Simulation summary

Formula, System, Functional, Remark, Ionic polarization from formal charges [μC/cm²]
rutile TiO2 with 1 Bi for Ti and 1 Ta for Ti in 8 formula units, "lowest arrangement found, stress-free, space group Cm, the ideal rutile cell's axes a ≤ b", GGA-PBEsol, "not checked against measurements; the cell is polar, so this may be a frozen ferroelectric's response; undoped rutile TiO2 comes out much too soft; includes local shifts around the defects", 15.4
8-formula-unit SrTiO₃ perovskite supercell with 4 Ca substituted for Sr, "epitaxial (110) film, in-plane biaxial strain of +2%, single quasirandom supercell with P1 symmetry, a ≤ b in pseudocubic notation", GGA-PBEsol, "not checked against measurements; the perovskite cell's tilts and polarity may come from its cation order; for one orientation of the dopants; the cell is polar, so this may be a frozen ferroelectric's response; omits the quantum motion that keeps real SrTiO3 non-polar; includes local shifts around the defects", 33.1
4-formula-unit SrTiO₃ perovskite supercell with 1 Zr substituted for Ti, "coherently strained (001) film, biaxial ε_∥ = 0%, P1 symmetry, referred to pseudocubic axes with b ≥ a", LDA, "not checked against measurements; for one orientation of the dopants; the cell is polar, so this may be a frozen ferroelectric's response; its symmetry isn't settled; omits the quantum motion that keeps real SrTiO3 non-polar; includes local shifts around the defects", 13.1
rutile TiO2 with 1 Sc for Ti and 1 Ta for Ti in 16 formula units, "lowest arrangement found, stress-free, space group Fmm2, the ideal rutile cell's axes a ≤ b", GGA-PBEsol, "not checked against measurements; functionals disagree on how polar it is; the cell is polar, so this may be a frozen ferroelectric's response; undoped rutile TiO2 comes out much too soft; includes local shifts around the defects", 9.7